{"formula": "BaVS3", "case": "(110) film, about 11 Å thick, with Se for the outermost S", "xc": "DFT (r2SCAN)", "density of states within about 0.2 eV of the Fermi energy [states/eV per atom]": 0.295, "near-E_F spin polarization [%]": 3.69, "maximum local spin moment [μ_B]": 1.088}
{"formula": "rhombohedral Al2 Co1 Ni2", "sg": "R-3m, No. 166", "xc": "hybrid DFT (HSE06)", "remark": "doubtful: it includes the strain energy of another functional's geometry", "formation energy [eV per atom]": -0.22}
{"formula": "BaSnZnSb2", "sg": "Cc", "case": "neutral Sn-on-Zn antisite, 30-atom cell, from the pure elements", "xc": "hybrid DFT (HSE06)", "remark": "doubtful: it includes the strain energy of another functional's geometry", "ΔE_f [eV]": 1.15}
{"formula": "monoclinic Ag1 La1 Se3 Sr1", "sg": "P2_1/m, No. 11", "case": "(010) slab, 8.5 Å thick film", "xc": "DFT (PBEsol)", "ionization potential (IP) [eV]": 4.94}